Task: estimate the r2SCAN+rVV10 result for Cu2ZnIn2S5(111) (C222_1) (remark: may be polar).
Answer: surface energy 0.74 J/m2

Q: What does TASK give for B3 BeSe?
A: The theoretical excess of the least direct gap over the band gap in TASK is 2.28 eV.

Q: What does r2SCAN+rVV10 with independent particles and HSE06's gap give for MgMnTe2 (P-4m2) (gap: HSE06, wavelength: 589, thickness: 500)?
A: The spread of the onset of absorption between polarisations is 0.12 eV, the absorption coefficient at 589 nm is 0.00 per μm, the limiting solar efficiency of a film 500 nm thick is 2.4 %, the electronic permittivity by independent particles is 5.63 and the Abbe number is 10.2.

Q: What does r2SCAN+U give for a neutral vacant oxygen site in MnFeSiO5 (Pnnm)?
A: The change of the net moment by a vacancy is 0.00 μB.

Q: What does DD-r2SCANH with spin-orbit coupling give for Cd3BeSe4 (P-43m)?
A: The theoretical band gap is 2.40 eV.

Q: What does r²SCAN give for CuMg2InSe4 (I-42m) (elements: metals)?
A: The energy of the cheapest swap of two unlike atoms is 0.21 eV.

Task: estimate the r2SCAN+rVV10 result for ordered LiGaTe0.5S1.5 (C2).
Answer: shear modulus 21 GPa and Young's modulus 55 GPa

Q: What does r2SCAN+U+rVV10 give for LaNi4Sb3O12 (P1)?
A: The net moment is 0.00 μB/atom.

Task: estimate the r²SCAN result for ordered Sr0.875Ca0.125CrO4 (P1).
Answer: shear modulus 29 GPa and Young's modulus 75 GPa

Task: estimate the r²SCAN result for hydrogen at an interstitial site in Nb2AlB6 (P6/mmm).
Answer: binding energy of one added H atom -1.95 eV, volume that one added H atom takes up 3.2 Å³ and change of the cell's net moment with one H atom added 0.00 μB

Task: estimate the r²SCAN result for ZnHf23N12 (Pmm2).
Answer: net moment 0.00 μB/atom

Q: What does r²SCAN give for a neutral vacant copper site in CuIn3P2Te2 (P-4m2) (in the copper-rich limit)?
A: The defect formation energy is 0.28 eV.